Computed values

Task: estimate the r²SCAN result for Zn_i in InGaZnO4 [No. 10] (cation-ordered structure, lowest-energy configuration for each charge state) (remark: the same atoms are lower as another defect; not checked against measurements).
Answer: lowest principal value of the elastic dipole (positive if it expands the crystal) (charge +2, Fermi level at the valence band top) 9.1 eV, middle principal value of the elastic dipole (positive if it expands the crystal) (charge +2, Fermi level at the valence band top) 15.6 eV and highest principal value of the elastic dipole (positive if it expands the crystal) (charge +2, Fermi level at the valence band top) 33.6 eV

Q: What does PBEsol give for Zn_i in 4H-SiC (in the lowest-lying minimum on its diffusion path) (remark: a rival form or path lies close; not checked against measurements)?
A: The lowest principal value of the elastic dipole (positive if it expands the crystal) (charge 0) is 16.3 eV, the middle principal value of the elastic dipole (positive if it expands the crystal) (charge 0) is 18.9 eV and the highest principal value of the elastic dipole (positive if it expands the crystal) (charge 0) is 27.0 eV.

Task: estimate the HSEsol result for the H_i-V_Al complex in alpha-Al2O3 (lowest-energy configuration for each charge state) (remark: not checked against measurements).
Answer: lowest principal value of the elastic dipole (positive if it expands the crystal) (charge -2, Fermi level at the valence band top) -2.0 eV, middle principal value of the elastic dipole (positive if it expands the crystal) (charge -2, Fermi level at the valence band top) 8.8 eV and highest principal value of the elastic dipole (positive if it expands the crystal) (charge -2, Fermi level at the valence band top) 13.1 eV

Task: estimate the HSE06 result for H_i in 2H-AlN (lowest-energy configuration for each charge state) (remark: not checked against measurements).
Answer: lowest principal value of the elastic dipole (positive if it expands the crystal) (charge +1, Fermi level at the valence band top) 3.4 eV, middle principal value of the elastic dipole (positive if it expands the crystal) (charge +1, Fermi level at the valence band top) 3.4 eV and highest principal value of the elastic dipole (positive if it expands the crystal) (charge +1, Fermi level at the valence band top) 13.4 eV

Q: What does r²SCAN give for Pb_Si in β-Si3N4 [No. 176] (lowest-energy configuration for each charge state) (remark: not checked against measurements)?
A: The lowest principal value of the elastic dipole (positive if it expands the crystal) (charge 0) is 20.6 eV, the middle principal value of the elastic dipole (positive if it expands the crystal) (charge 0) is 25.1 eV and the highest principal value of the elastic dipole (positive if it expands the crystal) (charge 0) is 25.7 eV.

Q: What does r²SCAN give for Hf_Ge in argutite (GeO2) (lowest-energy configuration for each charge state) (remark: not checked against measurements)?
A: The lowest principal value of the elastic dipole (positive if it expands the crystal) (charge 0) is 10.5 eV, the middle principal value of the elastic dipole (positive if it expands the crystal) (charge 0) is 17.7 eV and the highest principal value of the elastic dipole (positive if it expands the crystal) (charge 0) is 21.2 eV.

Task: estimate the DD-r2SCAN result for Co_La in hexagonal La2O3 (lowest-energy configuration for each charge state) (remark: the supercell may bias an open shell's anisotropy; not checked against measurements).
Answer: lowest principal value of the elastic dipole (positive if it expands the crystal) (charge 0) -9.3 eV, middle principal value of the elastic dipole (positive if it expands the crystal) (charge 0) -8.4 eV and highest principal value of the elastic dipole (positive if it expands the crystal) (charge 0) 0.9 eV

Task: estimate the DD-r2SCAN result for Sn_Hf in zircon-type HfSiO4 (lowest-energy configuration for each charge state) (remark: the supercell may bias an open shell's anisotropy; not checked against measurements).
Answer: lowest principal value of the elastic dipole (positive if it expands the crystal) (charge +1, Fermi level at the valence band top) -3.5 eV, middle principal value of the elastic dipole (positive if it expands the crystal) (charge +1, Fermi level at the valence band top) -1.0 eV and highest principal value of the elastic dipole (positive if it expands the crystal) (charge +1, Fermi level at the valence band top) 4.7 eV

Q: What does PBEsol give for C on O's site next to a vacancy of O in wurtzite BeO [P63mc] (in the lowest form on its migration path) (remark: a rival form or path lies close; not checked against measurements)?
A: The lowest principal value of the elastic dipole (positive if it expands the crystal) (charge 0) is 7.5 eV, the middle principal value of the elastic dipole (positive if it expands the crystal) (charge 0) is 14.5 eV and the highest principal value of the elastic dipole (positive if it expands the crystal) (charge 0) is 15.7 eV.

Task: estimate the PBEsol result for Sn_Ta in θ-TaN [No. 187] (remark: a doubtful electronic state; not checked against measurements).
Answer: lowest principal value of the elastic dipole (positive if it expands the crystal) 7.3 eV, middle principal value of the elastic dipole (positive if it expands the crystal) 7.3 eV and highest principal value of the elastic dipole (positive if it expands the crystal) 17.1 eV

Q: What does HSE06 give for Y_Si in zincblende SiGe (ordered phase of the alloy, minimum-energy defect configuration at each q) (remark: not checked against measurements)?
A: The lowest principal value of the elastic dipole (positive if it expands the crystal) (charge 0) is 8.2 eV, the middle principal value of the elastic dipole (positive if it expands the crystal) (charge 0) is 9.1 eV and the highest principal value of the elastic dipole (positive if it expands the crystal) (charge 0) is 9.1 eV.

Task: estimate the DD-r2SCAN result for Nb on Si's site in diamond cubic Si [Fd-3m] (in its lowest form at each charge).
Answer: lowest principal value of the elastic dipole (positive if it expands the crystal) (charge +1, Fermi level at the valence band top) -10.5 eV, middle principal value of the elastic dipole (positive if it expands the crystal) (charge +1, Fermi level at the valence band top) 6.0 eV and highest principal value of the elastic dipole (positive if it expands the crystal) (charge +1, Fermi level at the valence band top) 6.0 eV

Q: What does HSE06 give for Pb_Si in alpha-quartz SiO2 [No. 154] (lowest-energy configuration for each charge state) (remark: not checked against measurements)?
A: The lowest principal value of the elastic dipole (positive if it expands the crystal) (charge 0) is -0.6 eV, the middle principal value of the elastic dipole (positive if it expands the crystal) (charge 0) is 2.4 eV and the highest principal value of the elastic dipole (positive if it expands the crystal) (charge 0) is 6.8 eV.

Q: What does DD-r2SCAN give for H_i in cubic diamond (C) (lowest-energy configuration for each charge state)?
A: The lowest principal value of the elastic dipole (positive if it expands the crystal) (charge 0) is 3.5 eV, the middle principal value of the elastic dipole (positive if it expands the crystal) (charge 0) is 3.5 eV and the highest principal value of the elastic dipole (positive if it expands the crystal) (charge 0) is 36.2 eV.

Task: estimate the HSE06 result for Sc_In in bixbyite In2O3 (lowest-energy configuration for each charge state) (remark: not checked against measurements).
Answer: lowest principal value of the elastic dipole (positive if it expands the crystal) (charge 0) -3.1 eV, middle principal value of the elastic dipole (positive if it expands the crystal) (charge 0) -2.9 eV and highest principal value of the elastic dipole (positive if it expands the crystal) (charge 0) -2.8 eV

Q: What does PBEsol give for interstitial He in hcp Co [P63/mmc] (in the lowest form on its migration path) (remark: a rival form or path lies close; the same calculation in RPBE missed its lab check)?
A: The lowest principal value of the elastic dipole (positive if it expands the crystal) is 7.2 eV, the middle principal value of the elastic dipole (positive if it expands the crystal) is 10.4 eV and the highest principal value of the elastic dipole (positive if it expands the crystal) is 10.4 eV.

Task: estimate the HSE06 result for the V_P-As_P complex in zincblende InP (in the lowest-lying minimum on its diffusion path) (remark: a rival form or path lies close; the same calculation in r2SCAN missed its lab check).
Answer: lowest principal value of the elastic dipole (positive if it expands the crystal) (charge +1, Fermi level at the valence band top) -6.0 eV, middle principal value of the elastic dipole (positive if it expands the crystal) (charge +1, Fermi level at the valence band top) 1.0 eV and highest principal value of the elastic dipole (positive if it expands the crystal) (charge +1, Fermi level at the valence band top) 2.4 eV

Q: What does r²SCAN give for the V_Co-Pt_Co complex in fluorite-type CoSi2 [No. 225] (in the lowest-lying minimum on its diffusion path) (remark: a rival form or path lies close; not checked against measurements)?
A: The lowest principal value of the elastic dipole (positive if it expands the crystal) is 5.7 eV, the middle principal value of the elastic dipole (positive if it expands the crystal) is 5.8 eV and the highest principal value of the elastic dipole (positive if it expands the crystal) is 6.1 eV.

Q: What does r²SCAN give for interstitial Co in monoclinic HfO2 [P21/c] (in the lowest form on its migration path) (remark: a rival form or path lies close; the supercell may bias an open shell's anisotropy; not checked against measurements)?
A: The lowest principal value of the elastic dipole (positive if it expands the crystal) (charge 0) is 2.3 eV, the middle principal value of the elastic dipole (positive if it expands the crystal) (charge 0) is 5.6 eV and the highest principal value of the elastic dipole (positive if it expands the crystal) (charge 0) is 14.3 eV.

Q: What does r²SCAN give for W_i in c-BN (in the lowest-lying minimum on its diffusion path) (remark: a rival form or path lies close; not checked against measurements)?
A: The lowest principal value of the elastic dipole (positive if it expands the crystal) (charge +2, Fermi level at the valence band top) is 26.2 eV, the middle principal value of the elastic dipole (positive if it expands the crystal) (charge +2, Fermi level at the valence band top) is 43.1 eV and the highest principal value of the elastic dipole (positive if it expands the crystal) (charge +2, Fermi level at the valence band top) is 119.6 eV.

Q: What does r²SCAN give for Ga_Ti in alpha-Ti (remark: the same calculation in PBEsol missed its lab check)?
A: The lowest principal value of the elastic dipole (positive if it expands the crystal) is -3.3 eV, the middle principal value of the elastic dipole (positive if it expands the crystal) is -3.3 eV and the highest principal value of the elastic dipole (positive if it expands the crystal) is -1.9 eV.

Q: What does DD-r2SCAN give for V_O in tetragonal rutile SnO2 (lowest-energy configuration for each charge state) (remark: not checked against measurements)?
A: The lowest principal value of the elastic dipole (positive if it expands the crystal) (charge 0) is -5.0 eV, the middle principal value of the elastic dipole (positive if it expands the crystal) (charge 0) is -1.5 eV and the highest principal value of the elastic dipole (positive if it expands the crystal) (charge 0) is 4.0 eV.

Task: estimate the PBEsol result for Pt_Ti in rocksalt TiN (remark: not checked against measurements).
Answer: lowest principal value of the elastic dipole (positive if it expands the crystal) 10.2 eV, middle principal value of the elastic dipole (positive if it expands the crystal) 10.2 eV and highest principal value of the elastic dipole (positive if it expands the crystal) 15.3 eV

Q: What does HSE06 give for Se_N in wurtzite GaN [No. 186] (lowest-energy configuration for each charge state) (remark: not checked against measurements)?
A: The lowest principal value of the elastic dipole (positive if it expands the crystal) (charge +1, Fermi level at the valence band top) is 19.3 eV, the middle principal value of the elastic dipole (positive if it expands the crystal) (charge +1, Fermi level at the valence band top) is 21.0 eV and the highest principal value of the elastic dipole (positive if it expands the crystal) (charge +1, Fermi level at the valence band top) is 21.0 eV.